Computed values

When cleavage along a (111) plane doped with Pt at Cu sites in copper (Cu) (Fm-3m, No. 225) (4.52 Pt per nm² or 1 per 4 primitive cells of the plane, neutral cell, cut between atomic planes 2.06 Å apart) is calculated with RPBE on rescaled r2SCAN geometries (remark: not checked against measurements), the change in the rigid work of separation per Pt atom (from the pure crystal's) is -0.03 eV, the peak traction (in rigid separation, estimated at r2SCAN's peak opening) is 18.1 GPa and the relative change in the peak traction (from the pure crystal's, estimated at r2SCAN's peak opening) is 4.5 %.
When cleavage along a (111) plane doped with Pt at Al sites in aluminum (Al) (Fm-3m, No. 225) (3.63 Pt per nm² or 1 per 4 primitive cells of the plane, neutral cell, cut between atomic planes 2.30 Å apart) is calculated with DFT-r2SCAN (remark: not checked against measurements), the change in the rigid work of separation per Pt atom (from the pure crystal's) is 0.18 eV, the peak traction (in rigid separation) is 15.0 GPa and the relative change in the peak traction (from the pure crystal's) is 10.0 %.